* amorphous HfO2 with 6.7 OH per nm², reaction C3H9OSi* + H* → C3H10OSi at a full inhibitor layer of (diethylamino)trimethylsilane (bound by SiMe3(NEt2) + H* → SiC3H9* + C4H11N; 2.5 per nm²), 1.19 nm² cell: transition-state theory on r2SCAN+rVV10 (remark: this method missed its lab check on layers' densities and losses; one patch of a glass that a learned potential made) E_a(forward, 250 °C) in the Arrhenius rate law 1.18 eV, forward Arrhenius parameter lg(A/s⁻¹) at 250 °C 13.6, log10 of the first-order rate constant of the forward reaction in s⁻¹ at 250 °C 2.3, log10 of the reverse rate constant in s⁻¹ at 250 °C 12.1, Arrhenius activation energy of the gaseous product's desorption step, 250 °C 0.80 eV, log10(ν_des / s⁻¹) of the gaseous product at 250 °C 18.0
* Ru(0001) (clean surface), reaction CH3O3S* → CH3* + O3S* at a full inhibitor layer of methanesulfonic acid (bound by MeSO3H → CH3SO3* + ½ H2; 5.7 per nm²), 1.57 nm² of surface per supercell: transition-state theory on rev-vdW-DF2//r2SCAN+rVV10 (remark: r2SCAN+rVV10 missed its lab check on layers' densities and losses) E_a(forward, 250 °C) in the Arrhenius rate law 1.22 eV, log10 of the first-order rate constant of the forward reaction in s⁻¹ at 250 °C 3.2, log10(r_fwd / s⁻¹) per site at 250 °C, reverse reaction neglected 2.9